Simulation summary

Calculations on tetragonal NbPd in P4/nmm, #129 with PBEsol yield a volume of 16.2 A^3/atom. With SevenNet-l3i5 (machine-learned potential), we obtain for HfTiCSi in Pm a ΔE$_{f}$ of -0.79 eV/atom.